Calculations on a Cl atom (bonded to Si and Co of the surface) of reacted MoOCl4 (split into Cl2MoO (on Co and Si), Cl (on Si) and Cl (on Co and Si)) on clean Si-Co-Si trilayer-terminated CoSi2(111) (surface coverage 0.91 nm⁻²) with r²SCAN+rVV10 (remark: other products may be lower) yield a r(Cl_ads–Si_surf) of 2.14 Å, a r(Cl_ads–Co_surf) of 2.42 Å and a Δz above the uppermost heavy atom of the adsorbate-free surface of 1.7 Å. Calculations on hydrolysis of the Si–N bond in the SiCN cluster model SiF3-N(CH3)2 by H2O in aqueous solution (associative pathway in pure water, 3 extra explicit H2O) with r²SCAN-D4/SMD//B3LYP-D4 (remark: this method missed its lab check; ωB97M-V's Si-N barriers are far below those from measured etch rates) yield a Gibbs free energy of activation ΔG‡ at 25 °C for the greatest climb from the reactants or any previously reached minimum of 39.5 kJ/mol and a log10 of the Eyring rate constant per bond (s⁻¹) in pure water at 25 °C of 5.9. Calculations on an O atom (bonded to 2 Ga and 1 Zn; 3.33 Å from the defect) at interstitial H (charge +1; as a hydroxyl; nearest metals Ga at 2.5 Å, Ga at 2.6 Å, Ga at 2.6 Å, Zn at 2.7 Å and In at 2.8 Å) in amorphous In-Ga-Zn oxide (In:Ga:Zn = 2:3:1) with r2SCAN meta-GGA (remark: not checked against measurements; a learned potential made the glass; without the cell's charged background, about 0.2 eV higher per unit of positive charge; with the core hole its sign may differ) yield an initial-state O 1s binding energy relative to the average for oxygen in the defect-free film of 0.33 eV and an initial-state chemical shift of the O 1s XPS binding energy from the same atom's defect-free value of 0.05 eV. With B2GP-PLYP-D3(BJ)//ωB97X-D3(BJ), we obtain for the gas-phase dissociation Cu(OH)(iPr-amd) → Cu(OH) + iPr-amd (iPr-amd: N,N'-diisopropylacetamidinato) (remark: not checked against measurements) an energy required to break the bond at T = 0 K of 2.36 eV. Calculations on an O atom (bonded to 4 Zn; 3.49 Å from the defect) at interstitial H (charge -1; as a hydroxyl; nearest metals Zn at 2.4 Å, Zn at 2.6 Å, Zn at 2.7 Å, Zn at 2.9 Å and Zn at 3.0 Å) in amorphous In-Zn oxide (In:Zn = 1:5) with r2SCAN meta-GGA (remark: not checked against measurements; a learned potential made the glass; it may ionize in a larger cell; metals trap two of the electrons, and in HSE06 such forms are almost never as stable as charge +1; without the cell's charged background, about 0.2 eV higher per unit of positive charge; with the core hole its sign may differ) yield an initial-state O 1s binding energy relative to the average for oxygen in the defect-free film of 0.24 eV and an initial-state chemical shift of the O 1s XPS binding energy from the same atom's defect-free value of 0.08 eV. Calculations on a silicon adatom on molybdenum (211) with transition-state theory on PBEsol with r²SCAN+rVV10's prefactor (remark: the same calculation in r2SCAN+rVV10 missed its lab check on barriers) yield a single-path hopping rate in the most favorable direction at 25 °C of 950 s⁻¹, a single-path hopping rate in the most favorable direction at 100 °C of 84000 s⁻¹, a single-path hopping rate in the most favorable direction at 250 °C of 1.4e+07 s⁻¹ and a single-path hopping rate in the most favorable direction at 400 °C of 2.4e+08 s⁻¹. With LC-ωPBE-D3(BJ)/SMD//B3LYP-D4 with no outer waters and a literature proton hydration energy, we obtain for the aqueous equilibrium [WO2(C2H4NO2)(C2H5NO2)(OH)] ⇌ [WO3(C2H4NO2)(C2H5NO2)]⁻ + H⁺ (ligand, in any protonation state: glycinate) (remark: the same calculation in ωB97M-V/SMD missed its lab check; the method's mean absolute error on like measurements is 4.1 log units) a −log K_a at 25 °C of 7.2. With r2SCAN meta-GGA, we obtain for an O atom (bonded to 1 Ga and 3 Zn; 3.32 Å from the defect) at interstitial H (charge +1; as a hydroxyl; nearest metals Zn at 2.5 Å, Zn at 2.5 Å, Ga at 2.7 Å, Zn at 2.9 Å and Zn at 3.3 Å) in amorphous Ga-Zn-O with Ga:Zn = 1:5 (remark: such values missed their lab check; a learned potential made the glass; the sign means little, as η is near 1) a ¹⁷O quadrupolar coupling constant C_Q of -2.63 MHz and a quadrupolar asymmetry of 0.94.